First-principles data

Cs2MnO9Sn3 (P63/mmc) | PBE+U | highest spin magnetic moment among all atomic sites: 3.150 μ_B